Computed values

W2Si in I4/mcm; r2SCAN; cell volume per atom 14.4 A^3/atom
Sc2Co12Si7 in P-6; r2SCAN; cell volume per atom 11.9 A^3/atom